First-principles data

With OFR2, we obtain for NbAl2W12 (I4/m) (remark: doubtful: it includes the strain energy of another functional's geometry) an energy relative to the composition-weighted average of AlW₄ and NbW₄ in their I4/m forms of 19.95 meV atom⁻¹.